DFT results

When SrLa2ZrO6 in R3 is calculated with DFT (r2SCAN), the hole effective mass (harmonic mean over directions) is 2.120 m_e, the G_VRH is 48.44 GPa, the aggregate Young's modulus Y (VRH) is 126.9 GPa, the C11 is 224.4 GPa, the C12 is 120.5 GPa and the C13 is 67.68 GPa.

We ran DFT (r2SCAN) on Ge2Se8SiSn in C2, no. 5 and found that its hole effective mass (harmonic mean over directions) is 0.593 m_e, its G_VRH is 12.17 GPa, its aggregate Young's modulus Y (VRH) is 30.16 GPa, its ΔH_mix relative to SnGe3Se8 (C2) and SnSi3Se8 (C2) is 1.061 meV atom⁻¹, its isotropic Poisson ratio (VRH) is 0.239 and its vL (polycrystal) is 2.835 km/s.

We ran DFT (LDA) on CdMgTe4Zn2 in R3m, no. 160 and found that its hole effective mass (harmonic mean over directions) is 0.222 m_e.

We ran SCAN+rVV10 on CdP2Rb4 in R-3m, no. 166 and found that its hole effective mass (harmonic mean over directions) is 2.092 m_e.

When Cu2SiS3 in Cmc21 is calculated with DFT (r2SCAN), the hole effective mass (harmonic mean over directions) is 0.764 m_e.

When Cd4MgS3SeTe in Pm, no. 6 is calculated with DFT (r2SCAN), the hole effective mass (harmonic mean over directions) is 0.407 m_e and the ΔH_mix relative to MgCd4S3Se2 (R3m) and MgCd4S3Te2 (R3m) is 0.949 meV atom⁻¹.

We ran DFT (r2SCAN) on Cd3HgS2Se2 in R3m, no. 160 and found that its hole effective mass (harmonic mean over directions) is 0.205 m_e.

When Cd2SSeTe6Zn6 in Cm, no. 8 is calculated with DFT (PBEsol), the hole effective mass (harmonic mean over directions) is 0.185 m_e and the ΔH_mix relative to CdZn3SeTe3 (R3m) and CdZn3STe3 (R3m) is -0.230 meV atom⁻¹.

We ran DFT (r2SCAN) on BaTiV2O8 in C2/m and found that its hole effective mass (harmonic mean over directions) is 2.250 m_e, its G_VRH is 31.39 GPa, its aggregate Young's modulus Y (VRH) is 79.03 GPa, its isotropic Poisson ratio (VRH) is 0.259 and its vL (polycrystal) is 5.075 km/s.

We ran rev-vdW-DF2 on Al4S2SeTe in Cm, no. 8 (remark: doubtful) and found that its hole effective mass (harmonic mean over directions) is 0.400 m_e.

We ran rVV10 on a two-dimensional structure of F2O2U in R-3m, no. 166 (1-layer slab) and found that its hole effective mass (harmonic mean over directions) is 4.846 m_e.

When Bi3GaS3SeTe2 in Pm, no. 6 is calculated with rev-vdW-DF2 (remark: doubtful), the hole effective mass (harmonic mean over directions) is 0.823 m_e.

When Ag2Ga2SSe3 in C2, no. 5 is calculated with DFT (r2SCAN), the hole effective mass (harmonic mean over directions) is 0.321 m_e and the median optical excitation energy is 5.133 eV.

When a two-dimensional structure of BiClTe in P6_3mc, no. 186 (3 ML) is calculated with rev-vdW-DF2 (remark: doubtful: the gap is so narrow that the bands may be inverted), the hole effective mass (harmonic mean over directions) is 1.549 m_e.

When a two-dimensional structure of Bi3S2Sb3Te7 in P1, no. 1 (1-layer slab) is calculated with optB86b-vdW, the hole effective mass (harmonic mean over directions) is 0.618 m_e.

When Pb4GeTe5 in I4 is calculated with DFT (PBEsol) (remark: doubtful), the hole effective mass (harmonic mean over directions) is 0.147 m_e.